Simulation summary

Formula; Symmetry; System; Method; Remark; Result; observed
Ti7V(CO3)16; P-1; -; r2SCAN meta-GGA; the magnetic order is undecided; net magnetic moment μ 0.0 Bohr magnetons per atom; -
Rb3(SH)S; P21/c; -; r²SCAN+rVV10; -; "modulus of rigidity (G) 6 GPa; E 17 GPa"; -
Zn7Mo6O24; P-1; neutral missing Zn atom, in the zinc-rich limit; r²SCAN+U; -; defect formation enthalpy ΔHf 0.1 eV; -
LiCd2GaS4; I-42m; neutral missing Cd atom; r²SCAN+rVV10; -; total magnetic moment change ΔM upon vacancy formation 0.00 Bohr magnetons; -
spinel MgRh2O4; Fd-3m; -; r²SCAN+rVV10; -; "elongation of the crystal's equilibrium form 1; flatness of the minimum-surface-energy crystal shape 1; surface area fraction of the dominant form on the equilibrium crystal shape 45 %; surface energy weighted by Wulff facet area fractions 2.042 J/m^2; formation energy of a 5 nm nanoparticle -1.346 eV atom⁻¹"; -
SrZn2O3; Cmc21; -; HSE06 hybrid DFT; -; calculated minimum direct band gap 3.33 eV; -
LaPd2Cu(112); I4/mmm; -; r2SCAN meta-GGA; -; work function Φ 3.0 eV; -
Fe2SiO4; R3m; -; r2SCAN meta-GGA; -; "density 4.93 g/cm3; decomposition energy ΔEd (compound minus competing phases) 77 meV/atom; atomization energy per atom 5.66 eV atom⁻¹"; Fe2SiO4 (fayalite (olivine), Pnma): density = 4.39 g/cm³
InB3O6; C2; -; r2SCAN meta-GGA; -; "density 3.37 g/cm3; decomposition energy ΔEd (compound minus competing phases) 43 meV/atom; atomization energy per atom 6.17 eV atom⁻¹"; -
pyrochlore Y2Ti2O7; Fd-3m; -; DFT (PBEsol); -; "modulus of rigidity (G) 106 GPa; E 271 GPa"; -
π-Mg3FeAl9Si5; -; -; r2SCAN meta-GGA; -; net magnetic moment μ 0.0 Bohr magnetons per atom; -
BaZn2O3; Cmc21; -; HSEsol; -; atomic volume 15 Å^3/atom; -
ordered Cd0.75Zn0.25Te(110); I-42m; -; band alignment (HSE06, as a correction to r²SCAN+rVV10); -; "HER driving force of conduction-band electrons at pH 7 from HSE06 0.17 eV; depth of the valence band edge below the water oxidation level at pH 7 with the HSE06 hybrid functional 0.43 eV; limiting overpotential available for splitting neutral water on the most stable crystal face at the HSE06 level 0.17 eV"; -
BaMg4Ge3; P4/mmm; -; r²SCAN+rVV10; -; "elongation of the crystal's equilibrium form 1; flatness of the minimum-surface-energy crystal shape 1.23; surface area fraction of the dominant form on the equilibrium crystal shape 53 %; surface energy weighted by Wulff facet area fractions 0.88 J/m^2; formation energy of a 5 nm nanoparticle -0.331 eV atom⁻¹; Wulff crystal sphericity 0.92"; -
ilmenite LiNbO3; -; -; HSE06 hybrid DFT; -; net magnetic moment μ 0.0 Bohr magnetons per atom; -
Ba2Mg3F10; C2/m; -; r²SCAN+rVV10, with faces that a learned potential relaxed and DFT didn't; -; 5 nm particle formation energy from slabs optimized with a machine learning potential rather than DFT -3.958 eV atom⁻¹; -
CaLaMgTaO6; P21; -; r²SCAN+rVV10; -; "density 6.53 g/cm3; decomposition energy ΔEd (compound minus competing phases) -29 meV/atom; atomization energy per atom 6.82 eV atom⁻¹"; -
Mg2ZrIr3; Cmmm; (110) surface; r2SCAN meta-GGA; -; work function Φ 4.0 eV; -
MgBeSn2P4; I-4; Ga substituting for Sn; the study of a defect (r²SCAN, along one configuration coordinate); -; "Huang-Rhys factor of the defect 8.5; acceptor-related photoluminescence bandwidth (room temperature) 0.30 eV"; -
Ti2AlB6; P6/mmm; -; r2SCAN meta-GGA; -; formation energy per atom -0.7 eV atom⁻¹; -
Zr5BN4; C2/m; (201) surface; r2SCAN meta-GGA; -; γ_surf 1.9 J/m^2; -
Pb23GeO24; Amm2; -; HSE06+D3; -; atomic volume 19 Å^3/atom; -
Ag3Sn3Ge2P6(211); I-43m; -; r2SCAN meta-GGA; perhaps lowered by a distortion; γ_surf 0.8 J/m^2; -
La24MgAl7O48; Cm; -; HSE06 hybrid DFT; the magnetic order is undecided; net magnetic moment μ 0.0 Bohr magnetons per atom; -
cubic Zr3N4; -; interstitial C atom; the study of a defect (r²SCAN, against HSE06's band edges); -; "defect formation energy at mid-gap under the most favorable growth conditions 4.18 eV; midgap interstitial formation energy E_form relative to the elemental phase 3.51 eV"; -
M'-LuTaO4; P2/c; (010) surface; the study of adsorption in HSE06+D4 (starting from r²SCAN's structures); -; "energy of adsorption of H2O from the D4-corrected HSE06 hybrid functional -1.00 eV; energy of adsorption of NH3 from the D4-corrected HSE06 hybrid functional -1.04 eV; HSE06-D4 relative adsorption energy ΔΔE_ads(H2O − NH3) 0.03 eV"; -
LaNi2Zn3; P6/mmm; -; r2SCAN meta-GGA; -; atomic volume 16 Å^3/atom; -
BaNi12B6; R-3m; interstitial F atom; DFT-LDA; -; "binding energy of a single interstitial F atom 0.72 eV; relaxation volume of one F interstitial 10.4 Å^3; change in total magnetization of the cell upon insertion of one F atom 0.00 Bohr magnetons"; -
Zr6FeBi2; P-62m; elements: metals; DFT-LDA; -; minimum site-exchange energy of two unlike atoms 1.68 eV; -
Ti3AlO; Cmcm; -; r2SCAN meta-GGA; -; bulk modulus K 155 GPa; -
LuAl7Si16O40(O2)4; P1; -; r²SCAN+rVV10; -; formation energy per atom -2.9 eV atom⁻¹; -
Pd3S; Cmcm; -; r²SCAN+rVV10; -; "modulus of rigidity (G) 44 GPa; E 120 GPa"; -